LaLu2Y3Bi6 [C2/m]; HSE06; calculated bandgap 0.00 eV